[PBEsol] Ga2BN3 (100) [Imm2, No. 44], film 5.9 angstroms in thickness: theoretical electronic band gap = 1.98 eV
[HSE06] Ag12CuIn3 [P4/mmm], neutral O interstitial, 32-atom cell: density of states within about 0.4 eV of the Fermi energy = 0.257 states/eV per atom
[CHGNet 0.3.0 (machine-learned potential)] Al4Ta2Ti8C5Cl [R3m, No. 160], mid pair: pairwise interaction energy ΔE_int (positive = repulsive) = -0.438 eV
[LDA] SnTa2HfSe8 [P2/m, No. 10], two-dimensional structure, 1 layer thick (remark: doubtful: it includes the strain energy of another functional's geometry): formation energy = -0.73 eV per atom
[PBEsol] BiYBa (100) [I4/mmm, No. 139], film 7.3 angstroms in thickness: work function = 2.83 eV
[PBEsol] Fe3Ti2Sc (101) [P4/mmm, No. 123], film 11.2 angstroms in thickness: density of states within about 0.2 eV of the Fermi energy = 0.717 states/eV per atom, degree of spin polarisation around EF = -24.87 %, maximum site-projected spin moment = 2.326 Bohr magnetons
[HSE06+D3] ScSeCl [Pmmn, No. 59]: effective mass of electrons = 2.22 m0
[HSEsol] EuFCl (100) [P4/nmm, No. 129], film 8.0 angstroms in thickness: maximum site-projected spin moment = 6.739 Bohr magnetons
[HSE06] IrCoNiAl3 [Amm2], (010) surface, 4.1 Å film: density of states within about 0.2 eV of the Fermi energy = 0.264 states/eV per atom, degree of spin polarisation around EF = 15.03 %, maximum site-projected spin moment = 1.805 Bohr magnetons
[HISS] Zn2SnSb2 [I4cm, No. 108] (remark: doubtful): density of states within about 0.2 eV of the Fermi energy = 0.163 states/eV per atom
[r2SCAN] ZrRuPdGa [I-4m2]: lattice parameter a = 4.240 Å, c-axis lattice parameter = 7.041 Å, ρ = 9.667 g/cm³, mean NN distance = 2.755 Å, minimum atomic pair distance r_min = 2.755 Å
[r²SCAN+SOC] BeRbI3 (001) [C2/m, No. 12], film 18.0 angstroms in thickness (remark: doubtful: it includes the strain energy of another functional's geometry): γ_surf = 0.05 J/m^2